{"formula": "AlNi", "sg": "Pm3̄m", "case": "randomly placed V atoms on Al sites, defect concentration 24% on the Al sublattice, 11.8 per 100 sites overall, FM starting configuration", "xc": "DFT (PBEsol)", "smallest nearest-neighbour separation between vanadium atoms [angstrom]": 2.38, "shortest V–Al distance [angstrom]": 2.77, "shortest V–Ni distance [angstrom]": 2.29, "smallest nearest-neighbour separation between aluminum atoms [angstrom]": 2.70, "shortest Al–Ni distance [angstrom]": 2.36, "smallest nearest-neighbour separation between nickel atoms [angstrom]": 2.60}